Calculated properties

r2SCAN on r2SCAN+rVV10 geometries run on adsorbate-free Cu (111) facet, surface Cu atom (bonded to 9 Cu, and to P of the adsorbate; level with the adsorbate-free surface's top heavy atom) beside reacted POCl3 (split into Cl2OP (on Cu) and Cl (on Cu)), 1.14 nm⁻² coverage (remark: other products may be lower) finished: initial-state Bader charge of Cu (no core hole) = -0.01 e, Cu Bader charge (core-hole state, incl. hole charge) = 0.49 e